Simulation summary

Crystal	Space group	Functional	Result
ordered Mg<sub>0.2</sub>Cd<sub>0.8</sub>Te	Imm2	PBEsol	average electron effective mass 0.08 m₀
Zn<sub>3</sub>Zr	Pm-3m	PBEsol	mean atomic volume 16.0 Å³ per atom